Calculated properties

We ran r²SCAN+rVV10 on a free-standing (-101) film of 8 cation layers cut from monoclinic (P21/c) HfO2 (with 1 HF taken up on each face per 35 Å² cell) (remark: not checked against measurements) and found that its mean cation Bader charge in cation layer 1 (counted from the surface, mean of both faces) is 2.65 e, its mean cation Bader charge in cation layer 2 (counted from the surface, mean of both faces) is 2.66 e, its mean cation Bader charge in cation layer 3 (counted from the surface, mean of both faces) is 2.65 e and its mean cation Bader charge in cation layer 4 (counted from the surface, mean of both faces) is 2.65 e.